r²SCAN+rVV10 gives Cu2CoSiSe2Te2 [C2] (remark: not the ground state) a magnetic moment per atom of 0.4 μB/atom.
r²SCAN predicts that Cs$_{2}$Na$_{2}$TiTe$_{4}$ [C222, orthorhombic] has a V/N of 43 Å³/atom.
r²SCAN predicts that BaGeAs [P$\bar{6}$m2, hexagonal] has a V/N of 29 Å³/atom.
r²SCAN predicts that YLaRu$_{2}$Sn$_{2}$ [P4mm, tetragonal] has a DOS near E$_{F}$ (about ±0.2 eV) of 0.654 states/eV per atom, a Drude plasma energy ħω_p averaged over directions of 2.699 eV, an in-plane Drude plasma frequency of 2.852 eV, an intraband plasma frequency ω$_{p}$ (E ∥ c) of 2.362 eV, a direction-averaged resistivity scaling figure of merit (ρ$_{0λ}$) of 22.40 10⁻¹⁶ Ω m² and a ρλ figure of merit for basal-plane transport of 19.43 10⁻¹⁶ Ω m².